DFT results

formula; space group; case; method; calculated band gap [eV]
LaSeCl; Pnma; on the lattice of LaTeCl; evGW0@r2SCAN; 3.68
PbGe8C; R3m; -; GFN1-xTB (tight binding); 0.00